Simulation summary

ωB97X-D3(BJ) predicts that gaseous NClBr⁺ (singlet, cation of: bromochloronitrogen) has a harmonic vibrational frequency of mode 1 of 3 (ascending order) of 311 1/cm, a harmonic vibrational frequency of mode 2 of 3 (ascending order) of 729 1/cm and a harmonic vibrational frequency of mode 3 of 3 (ascending order) of 942 1/cm.
r²SCAN+rVV10 predicts that the band of the antisymmetric Si-H stretch of SiH3 bonded to Ge (2 modes per cell) at the reacting site after the step Si2H6(g) → SiH3* + SiH3* (at the two atoms of one dimer (bare Si and bare Ge)) on Si(001)-2×1 with all other surface sites capped by H (in-plane cell area of 2.4 nm²) (remark: the product may have lower forms) has an intensity-weighted band center in the harmonic approximation of 2217 1/cm, an anharmonic vibrational frequency in the Morse approximation of 2140 1/cm and a harmonic wavenumber with deuterium substituted for hydrogen of 1602 1/cm.
HSE06 at r²SCAN's lattice gives the C-H pair (C_O–H_i) in ordered Hf0.5Zr0.5O2 (space group Pc) (polar orthorhombic phase, Hf and Zr in alternate (001) planes, charge -1, at a 4-fold site of O, C1 symmetry, local vibrational mode: the highest of 3, mainly a stretch of C-H) a harmonic vibrational frequency of 2987 1/cm.
DFT (PBEsol) gives the band of the bend of OH bonded to three Al (the lower in wavenumber of 2 such; one mode per cell) on amorphous Al2O3 with 7.2 OH per nm² (1.1 nm² cell) (remark: such values missed their lab check in r2SCAN+rVV10; one small patch, and a learned potential made the glass) a harmonic frequency of 1176 1/cm.
RPBE at r²SCAN's lattice gives the N-Sr pair (N_O–Sr_Hf) in monoclinic hafnium oxide (charge -1, at a 3-fold site of O, C1 symmetry, local vibrational mode: the only one) (remark: its lab check passed, but had no case like this; may lie within the host's longitudinal optical band) a harmonic vibrational frequency of 820 1/cm.
DFT (PBEsol) gives the band of the O-C stretch of CH3 bonded to O (mixed with the skeletal bend at Si bonded to C and three O; Si-O stretch of O bonded to C and Si; the higher in wavenumber of 2 such; one mode per cell) at the reacting site after the step O-H* + SiPh(OMe)3 → O-SiPh(OMe)2* + MeOH on amorphous SiO2 with 4.1 OH/nm² (in-plane cell area of 1.5 nm²) (remark: such values missed their lab check in r2SCAN+rVV10; one small patch, and a learned potential made the glass; the product may have lower forms) a harmonic frequency of 1101 1/cm.
ωB97X-D3(BJ) predicts that gaseous HNSi⁺ (doublet, cation of: iminosilylene) has a harmonic vibrational frequency of mode 1 of 4 (ascending order) of 415 1/cm, a harmonic vibrational frequency of mode 2 of 4 (ascending order) of 429 1/cm, a harmonic vibrational frequency of mode 3 of 4 (ascending order) of 1031 1/cm and a harmonic vibrational frequency of mode 4 of 4 (ascending order) of 3574 1/cm.
HSE06 at r²SCAN's lattice gives the H-O pair (H_i–O_i) in c-indium oxide (charge -1, C3 symmetry, local vibrational mode: the highest of 5, mainly a stretch of O-H) a harmonic vibrational frequency of 3769 1/cm.
r²SCAN+rVV10 gives a gain peak (mostly the N-C stretch of CH3 bonded to N) in the infrared difference spectrum (after less before, reacting groups only, field normal to the surface, 20 cm-1 line width) of the step Ge-H* + Hf(NEtMe)4 → Ge-Hf(NEtMe)3* + HNEtMe on H/Ge(100)-(2×1) at 1 ML coverage (one H on each dimerized Ge) (in-plane cell area of 1.3 nm²) (remark: the product may have lower forms) a harmonic frequency of 992 1/cm.
PBEsol at r²SCAN's lattice gives the Si-O pair (Si_Ga–O_i) in IGZO (space group P2/m) (Ga and Zn ordered in rows, charge +1, C1 but nearly Cs symmetry, local vibrational mode: the 3rd highest of 4) (remark: its lab check passed, but had no case like this) a harmonic vibrational frequency of 766 1/cm.
DFT (r2SCAN) predicts that C on Si's site next to P on Si's site in 4H-SiC (space group P63mc) (4H polytype, charge +1, C1 symmetry, local vibrational mode: the 6th highest of 7, mostly of atoms other than the defect's C and P, in a phonon gap) (remark: its lab check passed, but had no case like this) has a harmonic vibrational frequency of 688 1/cm, a harmonic frequency with ¹³C substituted for ¹²C at the defect C atom of 685 1/cm and a harmonic frequency with one ¹²C atom 1.68 Å from the defect's C replaced by ¹³C of 676 1/cm.
ωB97X-D3(BJ) predicts that gaseous Mg(OH)⁺ (singlet, cation of: hydroxomagnesium) has a harmonic vibrational frequency of mode 1 of 4 (ascending order) of 102 1/cm, a harmonic vibrational frequency of mode 2 of 4 (ascending order) of 129 1/cm, a harmonic vibrational frequency of mode 3 of 4 (ascending order) of 911 1/cm and a harmonic vibrational frequency of mode 4 of 4 (ascending order) of 4034 1/cm.
ωB97X-D3(BJ) gives gaseous W(NH2)⁺ (quintet, cation of: amidotungsten) a harmonic vibrational frequency of mode 1 of 6 (ascending order) of 681 1/cm, a harmonic vibrational frequency of mode 2 of 6 (ascending order) of 744 1/cm, a harmonic vibrational frequency of mode 3 of 6 (ascending order) of 795 1/cm, a harmonic vibrational frequency of mode 4 of 6 (ascending order) of 1573 1/cm, a harmonic vibrational frequency of mode 5 of 6 (ascending order) of 3482 1/cm and a harmonic vibrational frequency of mode 6 of 6 (ascending order) of 3574 1/cm.
PBEsol at r²SCAN's lattice gives the C-C pair (C_O–C_O) in monoclinic zirconia (charge +2, at a 3-fold site of O, C1 symmetry, local vibrational mode: the only one, mainly a stretch of C-C) (remark: its lab check passed, but had no case like this; the structure may be metastable in r2SCAN) a harmonic vibrational frequency of 1852 1/cm.
ωB97X-D3(BJ) gives gaseous NF2 (name: nitrogen difluoride) a harmonic vibrational frequency of mode 1 of 3 (ascending order) of 598 1/cm, a harmonic vibrational frequency of mode 2 of 3 (ascending order) of 1005 1/cm and a harmonic vibrational frequency of mode 3 of 3 (ascending order) of 1149 1/cm.
rev-vdW-DF2 gives the band of the scissor of NH2 bonded to two Ru (one mode per cell) at the reacting site after the step NH3 → NH2* + H* (NH3 dissociates at a bond to H) on bare (0001)-oriented Ru (in-plane cell area of 1.0 nm²) (remark: such values missed their lab check in r2SCAN+rVV10; the product may have lower forms) a harmonic frequency of 1501 1/cm.
RPBE at r²SCAN's lattice gives N on the O site (N_O) in disilicon dinitride oxide (space group Cmc2_1) (charge -1, Cs symmetry, local vibrational mode: the highest of 2, an asymmetric Si-N-Si stretch) (remark: its lab check passed, but had no case like this) a harmonic vibrational frequency of 1263 1/cm.
rev-vdW-DF2 predicts that the band of the umbrella of CH3 bonded to N (mixed with the antisymmetric deformation of CH3 bonded to Si; 2 modes per cell) at the reacting site after the step N-H* + SiMe3(NMe2) → N-SiMe2(NMe2)* + CH4 on β-Si3N4(0001) with surface densities of 6.0 nm⁻² for NH2 and 6.0 nm⁻² for NH (in-plane cell area of 1.5 nm²) (remark: such values missed their lab check in r2SCAN+rVV10; the product may have lower forms) has an intensity-weighted band center in the harmonic approximation of 1407 1/cm.
r²SCAN+rVV10 gives the band of the bend of NH bonded to three Ti (the highest in wavenumber of 3 such; 3 modes per cell) on TiN(111), with a full layer of NH in the places of the next N (0.9 nm² cell) (remark: such values missed their lab check in r2SCAN+rVV10; an idealized termination) an intensity-weighted band center in the harmonic approximation of 692 1/cm and a harmonic wavenumber with deuterium substituted for hydrogen of 584 1/cm.
ωB97X-D3(BJ) predicts that gaseous RuF3 (name: ruthenium trifluoride) has a harmonic vibrational frequency of mode 1 of 6 (ascending order) of 134 1/cm, a harmonic vibrational frequency of mode 2 of 6 (ascending order) of 157 1/cm, a harmonic vibrational frequency of mode 3 of 6 (ascending order) of 197 1/cm, a harmonic vibrational frequency of mode 4 of 6 (ascending order) of 646 1/cm, a harmonic vibrational frequency of mode 5 of 6 (ascending order) of 685 1/cm and a harmonic vibrational frequency of mode 6 of 6 (ascending order) of 697 1/cm.
ωB97X-D3(BJ) predicts that gaseous BCl(OH)⁺ (singlet, cation of: chloro(hydroxo)boron) has a harmonic vibrational frequency of mode 1 of 6 (ascending order) of 365 1/cm, a harmonic vibrational frequency of mode 2 of 6 (ascending order) of 398 1/cm, a harmonic vibrational frequency of mode 3 of 6 (ascending order) of 473 1/cm, a harmonic vibrational frequency of mode 4 of 6 (ascending order) of 754 1/cm, a harmonic vibrational frequency of mode 5 of 6 (ascending order) of 1891 1/cm and a harmonic vibrational frequency of mode 6 of 6 (ascending order) of 3808 1/cm.
ωB97X-D3(BJ) gives gaseous SrBr2 (name: strontium dibromide) a harmonic vibrational frequency of mode 1 of 3 (ascending order) of 12 1/cm, a harmonic vibrational frequency of mode 2 of 3 (ascending order) of 177 1/cm and a harmonic vibrational frequency of mode 3 of 3 (ascending order) of 266 1/cm.
ωB97X-D3(BJ) predicts that gaseous B(CO) (name: carbonylboron) has a harmonic vibrational frequency of mode 1 of 4 (ascending order) of 500 1/cm, a harmonic vibrational frequency of mode 2 of 4 (ascending order) of 502 1/cm, a harmonic vibrational frequency of mode 3 of 4 (ascending order) of 1159 1/cm and a harmonic vibrational frequency of mode 4 of 4 (ascending order) of 2082 1/cm.
ωB97X-D3(BJ) gives gaseous LuF2⁺ (singlet, cation of: lutetium difluoride) a harmonic vibrational frequency of mode 1 of 3 (ascending order) of 152 1/cm, a harmonic vibrational frequency of mode 2 of 3 (ascending order) of 665 1/cm and a harmonic vibrational frequency of mode 3 of 3 (ascending order) of 688 1/cm.